Calculated properties

## NaH (sodium hydride) [Fm-3m], uniaxial strain ∥ [001]: +2.4%
DFT-LDA results
energy relative to the unstrained cell: 1.139 meV/atom
uniaxial stress, positive in tension: 1.138 GPa

## KNaF2 [R-3m], applied [11-20]–[0001] shear of +2.25%
GGA-PBEsol results
energy relative to the unstrained cell: 0.684 meV/atom
shear stress: 0.626 GPa

## AuTe2I [Pmma], ε_biax = +2.4% in the (001) plane
r2SCAN meta-GGA results
energy relative to the unstrained cell: 7.149 meV/atom
mean in-plane stress, positive in tension: 1.453 GPa

## Sc2YN3 [P-3m1], ε_biax = -0.5% in the (0001) plane
PET-OMat-S (machine-learned potential) results
energy relative to the unstrained cell: 0.831 meV/atom
mean in-plane stress, positive in tension: -2.113 GPa

## B2 nickel monoaluminide [Pm-3m], ε_biax = +1.5% in the (001) plane
revPBE results
remark: doubtful
energy relative to the unstrained cell: 2.170 meV/atom

## ZrRuN2 [R-3m], ε_biax = -1% in the (0001) plane
GGA-PBE results
energy relative to the unstrained cell: 4.322 meV/atom
mean in-plane stress, positive in tension: -6.465 GPa

## CrB-type CaSi [Cmcm], -2% uniaxial strain along [010]
SevenNet-l3i5 (machine-learned potential) results
energy relative to the unstrained cell: 2.573 meV/atom
uniaxial stress, positive in tension: -1.762 GPa

## CdZn7S8 [P3m1], +5.4% shear strain between [0001] and [1-100]
GGA-PBE results
energy relative to the unstrained cell: 4.806 meV/atom
shear stress: 1.357 GPa

## HfWO5 [Pm], ε_biax = +3% in the (100) plane
GGA-PBEsol results
energy relative to the unstrained cell: 15.06 meV/atom
mean in-plane stress, positive in tension: 5.923 GPa

## hexagonal tungsten mononitride [P-6m2], ε_biax = +2% in the (0001) plane
PET-MAD-S 1.6 (machine-learned potential) results
energy relative to the unstrained cell: 12.47 meV/atom
mean in-plane stress, positive in tension: 9.480 GPa

## InAlP2 [P3m1], ε_biax = +1% in the (0001) plane
GFN1-xTB (tight binding) results
energy relative to the unstrained cell: 1.778 meV/atom
mean in-plane stress, positive in tension: 1.266 GPa

## WMoSe4 [P-3m1], +1.5% biaxial strain in the (0001) plane
GFN1-xTB (tight binding) results
remark: doubtful: it relaxed to a cell whose proportions differ from the given one's by over 8%
energy relative to the unstrained cell: 4.711 meV/atom
mean in-plane stress, positive in tension: 2.525 GPa

## V5B2Si T2 phase, [001] axis strained by +2%, remaining dimensions unchanged
MACE-MPA-0 (machine-learned potential) results
energy relative to the unstrained cell: 5.342 meV/atom
uniaxial stress, positive in tension: 7.320 GPa

## BrF3 (bromine(III) fluoride) [Cmc21], uniaxial strain ∥ [001]: +1%
PET-OMat-S+D3(BJ) (machine-learned potential) results
remark: doubtful: it relaxed to a cell whose proportions differ from the given one's by over 8%
energy relative to the unstrained cell: 0.067 meV/atom
uniaxial stress, positive in tension: 0.182 GPa

## Sn2S3Se [Cm], ε_biax = +1.5% in the (100) plane
r2SCAN+D3(BJ) results
energy relative to the unstrained cell: 4.923 meV/atom
mean in-plane stress, positive in tension: 2.155 GPa

## InNbO4 (indium orthoniobate) [Cmmm], +3.6% biaxial strain parallel to (010), zero out-of-plane strain
PET-OMat-S (machine-learned potential) results
energy relative to the unstrained cell: 50.78 meV/atom
mean in-plane stress, positive in tension: 16.00 GPa

## Li6O2ClBr [P4/mmm], ε_biax = -1% in the (001) plane
r2SCAN meta-GGA results
energy relative to the unstrained cell: 0.828 meV/atom
mean in-plane stress, positive in tension: -1.134 GPa

## theta-aluminum(III) oxide, [001] axis strained by +2.4%, remaining dimensions unchanged
MACE-MPA-0 (machine-learned potential) results
energy relative to the unstrained cell: 6.641 meV/atom
uniaxial stress, positive in tension: 8.953 GPa

## Hg2Nb2O7 [Fd-3m], ε_biax = -0.5% in the (001) plane
HSE06+D3(BJ)-ATM results
remark: doubtful: it includes the strain energy of another functional's geometry
energy relative to the unstrained cell: -0.689 meV/atom

## SnC (tin monocarbide) [R3m], +1.5% biaxial strain parallel to (0001), zero out-of-plane strain
r2SCAN meta-GGA results
remark: doubtful: it includes the strain energy of another functional's geometry
energy relative to the unstrained cell: 16.46 meV/atom

## bct elemental tin [I4/mmm], uniaxial strain ∥ [100]: -2.4%
GGA-PBEsol results
remark: doubtful
energy relative to the unstrained cell: 1.642 meV/atom

## InScN2 [P3m1], ε_biax = -1% in the (0001) plane
GGA-PBEsol results
energy relative to the unstrained cell: 2.086 meV/atom
mean in-plane stress, positive in tension: -2.195 GPa

## Mg2CdO3 [C2/m], -0.75% biaxial strain in the (100) plane
DFT-LDA results
energy relative to the unstrained cell: 1.246 meV/atom
mean in-plane stress, positive in tension: -2.586 GPa

## In3GaSe3S, atomically thin sheet, isotropic in-plane strain of +0.75%
r2SCAN meta-GGA results
energy relative to the unstrained cell: 0.865 meV/atom
mean in-plane stress, positive in tension: 0.605 N/m

## CuPt-ordered In2PAs, [0001] axis strained by +1%, remaining dimensions unchanged
r2SCAN meta-GGA results
energy relative to the unstrained cell: 0.976 meV/atom
uniaxial stress, positive in tension: 1.164 GPa

## zinc blende ZnO, -4.5% biaxial strain parallel to (110), zero out-of-plane strain
DFT-LDA results
energy relative to the unstrained cell: 57.30 meV/atom
mean in-plane stress, positive in tension: -19.40 GPa

## Pb2TiSnO6 [Fm-3m], uniaxial strain ∥ [001]: +2%
GGA-PBE results
energy relative to the unstrained cell: 3.003 meV/atom
uniaxial stress, positive in tension: 3.618 GPa

## In2GaAlN4 [P3m1], +1.5% biaxial strain in the (11-20) plane
PET-OMAD-S (machine-learned potential) results
energy relative to the unstrained cell: 5.392 meV/atom
mean in-plane stress, positive in tension: 4.330 GPa

## GeSi7 [Amm2], +1% biaxial strain in the (100) plane, other dimensions held
PET-MAD-S 1.6 (machine-learned potential) results
energy relative to the unstrained cell: 2.649 meV/atom
mean in-plane stress, positive in tension: 2.018 GPa

## Sn2Si3Ge5 [C2], -3% uniaxial strain along [100]
GGA-PBEsol results
energy relative to the unstrained cell: 7.205 meV/atom
uniaxial stress, positive in tension: -3.107 GPa

## PtSSe, atomically thin sheet, isotropic in-plane strain of -1.5%
GGA-PBEsol results
energy relative to the unstrained cell: 5.705 meV/atom
mean in-plane stress, positive in tension: -1.605 N/m

## 4H-carborundum, ε_biax = -1.5% in the (0001) plane
r2SCAN meta-GGA results
energy relative to the unstrained cell: 9.510 meV/atom
mean in-plane stress, positive in tension: -9.937 GPa